First-principles data

Formula; System; Method; Remark; Co 2p3/2 binding energy (referenced to the Fermi level, calibrated to one measured line) [eV]
clean (0001) surface of cobalt; "surface Co atom (bonded to 9 Co, and to Ga of the adsorbate; level with the adsorbate-free surface's top heavy atom; one of 3 alike) beside reacted GaMe3 (split into CH3Ga (on Co) and 2 × CH3 (on Co)), surface coverage 1.19 nm⁻²"; RPBE ΔSCF on r2SCAN+rVV10 geometries; "its lab check passed, but had no case like this; its calibration, in a metal, may not carry over; other products may be lower; about the mean of a spin-split line"; 778.16